Computed values

compound & system & method & remark & ε_∞ along a & relative permittivity at optical frequencies for E ∥ b & ε^∞_cc \\
\hline
anatase TiO2 with 2 Ga for Ti and 2 Ta for Ti in 8 formula units & lowest arrangement found, stress-free, space group C2/m, the ideal anatase cell's axes a ≤ b & PBEsol & the same calculation in PBEsol on the r2SCAN+rVV10 structure missed its lab check & 5.71 & 5.55 & 5.27 \\